DFT results

* Pd (Fm-3m): LDA (VWN) theoretical E_gap 0.00 eV; vs observed: band gap 0 eV (a metal, no gap)
* SnSi4Ge5 (Cm), neutral point defect Ge_i, 30-atom host supercell, chemical potentials taken from the elemental phases: DFT (LDA) E_f 2.86 eV
* SnGeS4 (P3m1), neutral point defect Sn_Ge, 24-atom host supercell, chemical potentials taken from the elemental phases: SevenNet-0 (machine-learned potential) (remark: doubtful: it includes the strain energy of another functional's geometry) E_f -0.37 eV
* YScInN3(010) (Imm2), film 7.1 angstroms in thickness: PET-OMAD-S (machine-learned potential) surface energy 1.01 J m⁻²
* hexagonal Li3P(11-20) (P63/mmc), film 10.6 angstroms in thickness: DFT-r2SCAN electron affinity (EA) 3.01 eV
* HfTiSi2Ge2 (P2): DFT-PBE (remark: doubtful: it includes the strain energy of another functional's geometry) enthalpy of formation -0.45 eV/atom
* TaNbN2 (Pmm2): DFT-PBEsol V/N 10.6 Å³ per atom
* InGa2As3(100) (Imm2), film 10.2 angstroms in thickness: r2SCAN+D3(BJ)-ATM electron affinity (EA) 4.02 eV